First-principles data

Calculations on Mo at the Al position in wurtzite aluminum nitride [P6₃mc] (charge +1, spin 1, about C3v symmetry, nucleus: Al with 4 N at 1.87 to 1.91 Å, 3.18 Å from the atom with the most spin, mean of 6 alike) with PBEsol on HSE06 geometries (remark: the isotropic part lacks core polarization) yield an a_iso(²⁷Al) of 11.4 MHz and an axial part b of the aluminum-27 hyperfine interaction (A∥ = A_iso + 2b) of 1.05 MHz. Calculations on La at the Al position next to C at the O position in alpha-alumina (charge +1, spin 1/2, about C1 symmetry, nucleus: Al with 4 O at 1.75 to 2.14 Å and 1 C at 1.94 Å, 1.94 Å from the atom with the most spin) with DD-PBE0 on HSE06 geometries (remark: this charge is never the stable one; the isotropic part lacks core polarization) yield an a_iso(²⁷Al) of 85.3 MHz and an axial part b of the aluminum-27 hyperfine interaction (A∥ = A_iso + 2b) of 8.46 MHz.